Task: estimate the r2SCAN result for HfAlSe [P4/nmm] (in the HfGaSe lattice) (remark: doubtful: two programs disagree under PBEsol).
Answer: ρ0λ along c 62.69 10⁻¹⁶ Ω m²

Q: What does r2SCAN give for ScCuSn [P6₃mc] (in the ScPtSn lattice)?
A: The ρ0λ along c is 106.6 10⁻¹⁶ Ω m².

Q: What does r2SCAN give for Hf₂V₃Rh [R3̄m]?
A: The ρ0λ along c is 17.59 10⁻¹⁶ Ω m².

Q: What does r2SCAN give for Hf₂PdAu₃ [P4mm]?
A: The ρ0λ along c is 192.7 10⁻¹⁶ Ω m².

Q: What does r2SCAN give for Ba₂Zn₂SnAs [P6̄m2] (in the Ba₂Au₂SnAs lattice)?
A: The ρ0λ along c is 101.8 10⁻¹⁶ Ω m².

Q: What does r2SCAN give for Hf3Mo2Pd [P4/mmm]?
A: The ρ0λ along c is 14.58 10⁻¹⁶ Ω m².

Q: What does PBEsol give for LaMgPtGe₂ [I4̄m2] (in the SrMgPtGe₂ lattice)?
A: The ρ0λ along c is 24.19 10⁻¹⁶ Ω m².

Q: What does PBEsol give for LaCuSb [I41md] (on the lattice of LaPtSb)?
A: The ρ0λ along c is 39.64 10⁻¹⁶ Ω m².